DFT results

Compound; Symmetry; Method; Magnetic moment [μB per atom]
ordered CrP0.5As0.5; P-6m2; DFT-PBE; 1.10